crystal & space group & theory & result \\
\hline
Y5ScZn6 & Cmmm & DFT-r2SCAN & interband ε$_2$ at 3 eV 13; interband ε$_2$ at 5 eV 5.0 \\
rhombohedral KAl$_3$(SO$_4$)$_2$(OH)$_6$ & R$\bar{3}$m & DFT-r2SCAN & per-atom electron population of the occupied S(3p) states 1.2; normalized first moment of the occupied S 3p projected density of states about the VBM -6.55 eV; per-atom electron population of the occupied O(2p) states 5.0; normalized first moment of the occupied O 2p projected density of states about the VBM -3.04 eV \\